Calculated properties

SCAN+rVV10 predicts that Zr6C2O (Pnnm, orthorhombic) (remark: doubtful: it includes the strain energy of another functional's geometry) has a ΔH_f of -1.16 eV/atom. r²SCAN+D3(BJ) gives Zr2TiPtS8 (P2/m) a ΔH_f of -1.39 eV/atom. r²SCAN+SOC predicts that V3W5 (P4/mmm, tetragonal) (remark: doubtful: it includes the strain energy of another functional's geometry) has a ΔH_f of -0.08 eV/atom. OFR2 gives TaRu2 (Fd-3m, cubic) (remark: doubtful: it includes the strain energy of another functional's geometry) a ΔH_f of -0.03 eV/atom.